First-principles data

Rb2TiBr4I2 in C2/m; r2SCAN (remark: doubtful); reciprocal of the direction-averaged inverse hole effective mass 1.397 m0
SnSi5 in Cmc21, neutral Si vacancy (site 3 of 5), 36-atom cell, Sn-rich; OFR2 (remark: doubtful: it includes the strain energy of another functional's geometry); defect formation enthalpy ΔHf 3.24 eV
NaBaScSi2O7 in P21/m, N on the O site (site 1 of 5), substitution level 1/14; SCAN+rVV10; total magnetic moment per cell 1 Bohr magnetons; largest local magnetic moment (spin contribution) 0.557 Bohr magnetons
TiMn2O6 in P-31m; PBEsol+DMFT (remark: not the ground state); largest lasting magnetic moment of any d shell in the paramagnetic regime 2.895 Bohr magnetons; highest instantaneous on-site magnetic moment of the d electrons 3.106 Bohr magnetons
SrAlVO5 in C2/c, neutral vanadium-site vacancy, pure-element reservoirs, 32-atom supercell; PBEsol; defect formation enthalpy ΔHf 12.32 eV
Ta8Pt (001) in Fmmm, 6.8 Å thin film; HSE03 (remark: doubtful: it includes the strain energy of another functional's geometry); surface energy σ 3.09 J/m2
Cd3S2Se in P63mc; HSE12s; calculated band-gap energy 1.86 eV
orthorhombic LaGaO3 in Pnma, Ti on the La site, substitution level 1/8; r2SCAN+D3(BJ)-ATM (remark: doubtful: it includes the strain energy of another functional's geometry); substitution energy E_sub 4.09 eV
Au3Ag in I4/mmm, (100) surface, 4.1 Å film; HISS (remark: doubtful); workfunction 4.89 eV
PtS in Fm-3m; r2SCAN; calculated band-gap energy 0.00 eV; vs experimental value: PtS (P42/mmc): optical gap 0.8 eV (298 K)
BaZn3P3 in Pm-3n, Mg on the Zn site, substitution level 1/12; r2SCAN+SOC; DOS near EF (about ±0.4 eV) 0.182 states/eV per atom
Pt3Au (110) in Pmmm, 11.4 Å thin film; r2SCAN+SOC; DOS near EF (about ±0.2 eV) 1.291 states/eV per atom
LaZnSbS in R-3m; r2SCAN; unit-cell edge length a 4.607 Å; lattice constant c 35.26 Å
Na2AcYS4 in P2/m; LDA; calculated largest gap near EF 2.295 eV; calculated E_gap (HOMO-LUMO) 2.295 eV
RuCuZn2 (110) in Fm-3m, 4.2 Å thin film; N12 (remark: doubtful: it includes the strain energy of another functional's geometry); surface energy σ 1.46 J/m2
Cd2HgSSe2 in I-4m2; PBEsol; V/N 27.3 Å³ per atom
BePbZn6S8 in Cm, neutral Be antisite on the Zn site (site 3 of 6), pure-element reservoirs, 32-atom supercell; r2SCAN+rVV10; defect formation enthalpy ΔHf -0.21 eV
post-perovskite MgGeO3 (110) in Cmcm, 5.4 Å thin film; HISS+SOC; electron affinity 2.91 eV
ZrFeSb (11-20) in P63mc, 4.3 Å thin film; HSE06; net magnetization 0.78 Bohr magnetons per atom
MgZn2S2Te in Imm2; PBEsol; reciprocal of the direction-averaged inverse hole effective mass 0.558 m0; G_VRH 22.11 GPa; Young's modulus E in the Hill approximation 59.06 GPa; ν_VRH 0.336; polycrystalline longitudinal sound velocity 4.645 km/s
K2HfH6 in P-62m; r2SCAN; calculated largest gap near EF 4.235 eV; calculated E_gap (HOMO-LUMO) 4.235 eV
Nb4Rh (10-11) in R-3m, 11.4 Å thin film; r2SCAN; surface energy σ 2.74 J/m2
Ti3WCo2 in P4/mmm; WC; calculated band-gap energy 0.00 eV
α-quartz SiO2 in P3221, Sn substituting for Si, 1 in 9; PBEsol; calculated largest gap near EF 4.093 eV; calculated E_gap (HOMO-LUMO) 4.093 eV; vs experimental value: undoped SiO2 (quartz, P3121): band gap 9.0 eV (approximate)
Cd2Zn5S5Te2 in R3m, neutral S-site vacancy (site 5 of 5), 42-atom simulation cell; HSE06; calculated largest gap near EF 1.522 eV; calculated E_gap (HOMO-LUMO) 1.522 eV
Mg3Ir2PdIn3, (10-10)-oriented film, with a thickness of about 13 Å, orientation given in the ordered crystal's own axes; r2SCAN; workfunction 4.16 eV
K2AlH5 in P4/mmm; DD-PBE0; calculated largest gap near EF 4.757 eV; calculated E_gap (HOMO-LUMO) 4.757 eV
Mg3Ga2Si3N8 in P-4, neutral Mg antisite on the Ga site (site 2 of 2), 32-atom simulation cell; r2SCAN; mean radial displacement of the defect's first coordination shell (positive outward) 0.065 Å; maximum atomic displacement in the host lattice 0.066 Å
PoSe3 (001) in Im-3m, 17.6 Å thin film; HSE06 (remark: doubtful); workfunction 5.47 eV
In3GaAl2AsP5 in Cm; r2SCAN; conduction-band effective mass 0.15 m0
SrNiGeN (100) in P4/nmm, 7.5 Å thin film; MGGAC; calculated band-gap energy 0.00 eV
CdO, (110) film, about 11 Å thick, with Mg for the outermost Cd; HSE06; calculated lowest direct bandgap 2.427 eV